Computed values

galena (PbS) in Fm-3m
functional: GW (G0W0@PBE)
computed direct band gap: 0.702 eV
observed: smallest direct gap = 0.41 eV (rocksalt, 300 K, direct)

MgCd<sub>2</sub>ZnO<sub>4</sub> in Cm
functional: PBE+D3(BJ)
computed direct band gap: 0.460 eV

YPtBi in F-43m, +2% uniaxial strain along [111]
functional: RPBE
lowest optical phonon frequency at Γ (imaginary shown as negative): 96.92 1/cm

Pd<sub>2</sub>NiZn in Pmm2
functional: DFT-PBE
electronic DOS in a window of about ±0.2 eV centered on the Fermi energy: 0.935 states/eV per atom
average v<sub>F</sub>: 2.684 10⁵ m/s
spin polarization near the Fermi level: -27.98 %
largest local spin magnetic moment μ<sub>spin</sub>: 0.249 Bohr magnetons

Mg3ZnO4 in R-3m
functional: WC
computed direct band gap: 3.323 eV

GaAl<sub>3</sub>O<sub>6</sub> in R3
functional: SevenNet-0+D3(BJ) (machine-learned potential)
volume: 8.9 Å^3/atom

YScGaN<sub>3</sub> in P3m1, on the lattice of YScInN3
functional: DFT-PBEsol
computed band gap: 0.87 eV

Sr2SnNbO6 in P4/mmm
functional: WC
remark: doubtful: it includes the strain energy of another functional's geometry
formation energy from the elements: -2.54 eV per atom